Within MACE-MPA-0 (machine-learned potential), inverse perovskite La3InN is found to have a wavenumber of the lowest-lying optical phonon at the Brillouin zone centre (negative if imaginary) of 43.39 cm⁻¹.

Within PBEsol, Mg2CdZn3O6 (space group Cm) (+1% (001) biaxial strain) is found to have a lattice constant a of 17.28 Å, a unit-cell edge length b of 3.305 Å, a c-axis lattice parameter of 5.615 Å, a ρ of 5.002 g cm⁻³, a ⟨d_NN⟩ of 1.983 Å and a shortest Cd–X distance (X in the first shell) of 2.145 Å.

GaAl3N4 (space group P3m1) (+1.6% uniaxial strain along [0001]) was studied in PBEsol, where its energy difference ΔE with respect to the unstrained lattice equals 2.546 meV per atom and its applied uniaxial stress (σ > 0 for tension) equals 5.170 GPa.

ordered HfSnSe0.5S3.5 (space group P1) (+1.5% (001) biaxial strain) was studied in HSE06@PBE (remark: doubtful: the step to a band edge, which was taken from another method's bands, may not hold here), where its theoretical band-gap energy equals 0.61 eV.

rhombohedral BiFeO3 (-0.75% (0001) biaxial strain) was studied in PBE (remark: doubtful), where its m_e* equals 7.74 m₀.

C36 TiCo2 (space group P6_3/mmc) (+1% [0001] uniaxial strain) was studied in PBEsol, where its total magnetic moment per atom equals 0.17 μB/atom.

Within PET-OMat-S (machine-learned potential), CuPdNiIn (space group F-43m) is found to have a ΔH_f of -0.19 eV per atom.

ScMn6Sn6 (space group P6/mmm) (spins alternating (0001) planes) was studied in optB86b-vdW, where its total magnetic moment per atom equals 0.00 μB/atom.

Within PBE, LaBeSbO (space group P4/nmm) is found to have a ΔH_f of -1.68 eV per atom.

NbW2Ga6 (space group C222) (on the lattice of NbW2Al6) was studied in PBEsol, where its near-Fermi-level density of states (DOS, window half-width ≈ 0.2 eV) equals 0.676 states/eV per atom.

spinel Y2CdS4 was studied in LDA, where its m_e* equals 0.21 m₀.

NaLi2F3 (space group I4/mmm) ([001] axis strained by +2%, remaining dimensions unchanged) was studied in PBE, where its energy difference ΔE with respect to the unstrained lattice equals 0.760 meV per atom and its applied uniaxial stress (σ > 0 for tension) equals 1.841 GPa.

TiSn2S6 (space group P-3m1) (+1.2% (0001) biaxial strain) was studied in PBE+D3(BJ) (remark: doubtful), where its m_e* equals 1.04 m₀.

CdSn3O4 (space group P4mm) was studied in optB88-vdW, where its theoretical band-gap energy equals 0.87 eV.

ordered In0.5GaAl0.5O3 (space group R3) (+2.4% (0001) biaxial strain) was studied in HSE06@PBE, where its theoretical minimum vertical band gap equals 3.985 eV.

Within PET-OMat-S (machine-learned potential), Ni3Cu4 (space group C2/m) is found to have a ΔH_f of 0.02 eV per atom.

GeWO5 (space group I4mm) (under 8 GPa) was studied in PBE, where its volume per atom equals 15.6 Å^3/atom.

Within PBE, FeMo2 (space group P-3m1) (P-3m1-ordered, unlike-pair fraction 67%) is found to have a near-Fermi-level density of states (DOS, window half-width ≈ 0.4 eV) of 0.931 states/eV per atom, a near-E_F spin polarization of 23.09 % and a maximum spin magnetic moment on a single atom of 2.055 μB.

ScPtCu4 (space group F-43m) was studied in LDA, where its volume per atom equals 12.8 Å^3/atom.

In the lab, unstrained SiC (6H, P63mc) shows a band gap of 3.0 eV (300 K). Within HSE06@PBE, SiC (space group P-6m2) (+1.2% (0001) biaxial strain) is found to have a theoretical band-gap energy of 2.25 eV.

Pb2HfSnO6 (space group P4/mmm) (under 10 GPa) was studied in PET-OMAD-S (machine-learned potential), where its volume per atom equals 13.0 Å^3/atom.

Within PBE, Sn4CdS3Te2 (space group R3m) is found to have a volume per atom of 27.2 Å^3/atom.

Within PBE, VWO5 (space group I4mm) is found to have a volume per atom of 16.7 Å^3/atom.

RbGeI3 (space group Pm-3m) was studied in GW (G₀W₀@PBE), where its theoretical minimum vertical band gap equals 1.061 eV.